{"compound": "RhHg2", "space_group": "P4/mmm", "system": "cadmium atom occupying a mercury lattice site (Cd_Hg), on 1 of 16 sublattice sites", "method": "HSE06 hybrid DFT", "substitution energy [eV]": -0.23}
{"compound": "Cs2AgVS4", "space_group": "Fddd", "system": "Sn substituting for V, 16.7% Sn", "method": "r2SCAN meta-GGA", "net μ_spin per cell [μB]": 0.991, "maximum site-projected spin moment [μB]": 0.080}
{"compound": "Ge10Si3C3", "space_group": "P3m1", "system": "neutral vacant germanium site (Va_Ge) (site 3 of 10), 48-atom supercell, referenced to the pure elements", "method": "SG4", "remark": "doubtful: it includes the strain energy of another functional's geometry", "E_f [eV]": 0.02}
{"compound": "BaHg2(110) surface", "space_group": "Imma", "system": "10.8-Å-thick slab", "method": "WC", "mean density of states in a window of roughly ±0.2 eV centred on E_F [states/eV per atom]": 0.609}